We ran r2SCAN on LiGdAg2Ir2(SO4)6 (space group Cc) and found that its shear modulus is 30 GPa and its Young's modulus is 77 GPa. When Rb31Ga(BF4)2Br24Cl6 (space group Cmm2, No. 35) is calculated with HSE06, the calculated band gap with spin-orbit coupling is 4.78 eV. When Li3Ba3YSc2O9 (space group C2221) is calculated with r2SCAN+rVV10, the bulk modulus is 113 GPa. We ran r2SCAN on the Sc3Ta2InB8Sb (0001) surface (space group P3m1, No. 156) and found that its surface energy is 0.26 J/m². When a neutral Ni vacancy in WNiPt (space group Imm2) (Ni-rich) is calculated with r2SCAN, the defect formation energy is 1.81 eV. When Sc6Ir2O (space group P2_1/c, No. 14) is calculated with r2SCAN, the energy of formation is -1.29 eV per atom. When HgZn2Si3As6 (space group Fdd2, No. 43) is calculated with r2SCAN, the volume is 22.3 Å³ per atom. We ran r2SCAN on Ti6Ta3C6Sb2Cl4 (space group C2/m, No. 12) and found that its energy of formation is -1.01 eV per atom. When Cs3AsSe3 (space group P2_13, No. 198) is calculated with HSE06, the calculated band gap is 2.89 eV. When KBaBi (space group P6_3/mmc, No. 194) is calculated with r2SCAN+rVV10, the energy of formation is -0.94 eV per atom. We ran HSE06+D3 on Sn3WS5 (space group Pc) and found that its volume is 21.3 Å³ per atom. We ran r2SCAN+rVV10 on Na2LaInPb4 (space group I4/mmm) and found that its net moment is 0.00 μB per atom.